Calculated properties

[rVV10] PtNb2Se6 (space group C2/m, No. 12): theoretical energy band gap = 0.00 eV
[HSE] La2AlSi (space group Amm2), (010) surface, 11.2 Å film: theoretical energy band gap = 0.00 eV
[HSE06+D3(BJ)] Pt3PdSe8 (space group R-3m), sheet, 1 layer: theoretical energy band gap = 1.34 eV
[HSE] CoCrP2(001) (space group P21/m, No. 11), film 5.8 angstroms in thickness: theoretical energy band gap = 0.00 eV
[HSEsol] Ti4RuAg(110) (space group P4/mmm, No. 123), film 4.2 angstroms in thickness: theoretical energy band gap = 0.00 eV
[HSE] ordered Ba0.5Ca0.5Te2 (space group P4/nbm, No. 125): theoretical energy band gap = 0.88 eV
[DFT-LDA] Sc2ZrO (space group Cmmm, No. 65): theoretical energy band gap = 0.00 eV
[HSE06+D3] SbSeCl (space group P63mc, No. 186), atomically thin sheet, 1-layer slab: theoretical energy band gap = 1.92 eV
[WC] Ta3NbSe3S3 (space group Pm, No. 6): theoretical energy band gap = 0.00 eV
[HSE] NiZnAl4(110) (space group I41/amd, No. 141), film 8.2 angstroms in thickness: theoretical energy band gap = 0.00 eV
[HSE] CaMg2Cu4(100) (space group I4/mmm, No. 139), film 6.6 angstroms in thickness: theoretical energy band gap = 0.00 eV
[GGA-PBEsol] SrRhZn (space group P4/nmm, No. 129): theoretical energy band gap = 0.00 eV
[HISS] Mg2GeSiO6 (space group P21/c), (010) surface, 10.1 Å film: theoretical energy band gap = 5.48 eV
[HSE12] Mn2CuAs2O8 (space group P-1, No. 2): theoretical energy band gap = 3.41 eV
[DFT-LDA] YZr2N3 (space group P-3m1, No. 164): theoretical energy band gap = 0.00 eV
[HSE12s] LaCoPdSb2(110) (space group P4/nmm, No. 129), film 9.0 angstroms in thickness: theoretical energy band gap = 0.00 eV
[DFT-LDA] Nb2MoTe6 (space group C2/m), sheet, 2 layers: theoretical energy band gap = 0.00 eV
[HSE] ordered Mg2.5Zn0.5Ga2 (space group P4/mmm, No. 123): theoretical energy band gap = 0.00 eV
[r²SCAN] Ni2Cu13(010) (space group P-1, No. 2), film 10.7 angstroms in thickness: theoretical energy band gap = 0.00 eV
[HSE06+D3(BJ)] PtTeSe4 (space group C2/m, No. 12), atomically thin sheet, 3 ML (remark: doubtful): theoretical energy band gap = 0.38 eV
[SCAN+rVV10] Mo2CoNi(100) (space group I4/mmm, No. 139), film 7.4 angstroms in thickness: theoretical energy band gap = 0.00 eV
[r²SCAN] FrAuI2Cl(100) (space group I4/mmm, No. 139), film 8.1 angstroms in thickness: theoretical energy band gap = 1.34 eV
[HISS] ScO(11-20) (space group R-3m, No. 166), film 8.2 angstroms in thickness: theoretical energy band gap = 0.00 eV
[HSE] Sc4TiIr5 (space group P4/mmm, No. 123): theoretical energy band gap = 0.00 eV
[MS-B86bl] Nb5Se2 (space group I4/mmm, No. 139), atomically thin sheet, 1-layer slab: theoretical energy band gap = 0.00 eV
[HSEsol] CuAsF5 (space group C2/c, No. 15), atomically thin sheet, 2 ML (remark: not the ground state): theoretical energy band gap = 3.53 eV
[GGA-PBEsol] TaMn5Al4 (space group P4/mmm): theoretical energy band gap = 0.00 eV
[r²SCAN] Sc3RuCoAl2Ga2 (space group Pm): theoretical energy band gap = 0.00 eV
[HSE] Pb3CdS4 (space group Imm2, No. 44): theoretical energy band gap = 1.66 eV
[HSE12s] SiSn (space group Fmmm), (001) surface, 11.0 Å film, hydrogen-capped: theoretical energy band gap = 0.44 eV
[DFT-LDA] SrAg5In, (100)-cut slab, about 7 Å thick, with mercury in place of the outermost silver: theoretical energy band gap = 0.00 eV
[HSE] Zr4RuRh (space group P4/mmm), (110) surface, 6.9 Å film: theoretical energy band gap = 0.00 eV